1. gaseous VF5 in the saturated vapor over solid VF5, chain structure, space group Pnma, 8 formula units per primitive cell: rev-vdW-DF2 (remark: this method missed its lab check on differences between like compounds; melting and decomposition are ignored; this functional's sublimation energies depend on the pseudopotentials) gas-phase mole fraction at the 1 Torr saturation temperature 1